Compound & Space group & System & lab value & Functional & Remark & Surface energy [J/m²] \\
\hline
ordered W0.5Mo0.5N & #194 & (11-20) face, 7.2 Å film & - & PBE & - & 2.40 \\
Mn (manganese metal) & #225 & (3 1 1) face, 13.6 Å film & - & PBE & doubtful: it includes the strain energy of another functional's geometry & 3.10 \\
Ni3Pd & #11 & (0 1 0) face, 5.4 Å film & - & SevenNet-l3i5 (machine-learned potential) & - & 1.87 \\
Ti3CN2 & #11 & (1 0 0) face, 5.2 Å film & - & PBE & - & 2.90 \\
vanadium dioxide(R) & - & (1 0 0) face, 4.6 Å film & - & PBE & - & 0.58 \\
C49-titanium disilicide & - & (0 0 1) face, 7.1 Å film & - & MACE-MPA-0 (machine-learned potential) & - & 1.89 \\
ZrO2 (zirconium oxide) & #137 & (1 0 0) face, 3.6 Å film & ZrO2 (tetragonal, P42/nmc): mean surface energy 0.9 J/m² (nanostructure, surface enthalpy, nanocrystalline samples, area from XRD crystallite size, oxide melt solution calorimetry) & LAK & doubtful: it includes the strain energy of another functional's geometry & 1.06 \\
CuPbSrO3 & #44 & (1 0 0) face, 7.0 Å film & - & PBEsol & - & 0.61 \\
rhombohedral lanthanum gallate & - & (11-20) face, 8.3 Å film & - & PBEsol & - & 1.08 \\
rock-salt HfN & Fm-3m & (001) surface, 11.3 Å film & - & PBE+rVV10L & doubtful: it includes the strain energy of another functional's geometry & 1.82 \\
Al4GaAs3Sb2 & #160 & (11-20) face, 8.3 Å film & - & r2SCAN & - & 0.65 \\
PtNiGeSi & #31 & (1 0 0) face, 7.1 Å film & - & MACE-MPA-0 (machine-learned potential) & - & 1.35 \\